Computed values

r2SCAN predicts that H-decorated O vacancy near the interface of amorphous Hf0.5Zr0.5O2 on amorphous SiO2 (at a depth of 0.3 Å in amorphous Hf0.5Zr0.5O2 from interface 1) (remark: one site in one model; one charge is only metastable; the passivant doesn't stay bonded at the defect; includes a wider rearrangement of the stack; the same calculation in HSE06 missed its lab check) has a thermodynamic transition level ε(+2/+1) relative to the valence band maximum of amorphous Hf0.5Zr0.5O2 of -0.60 eV.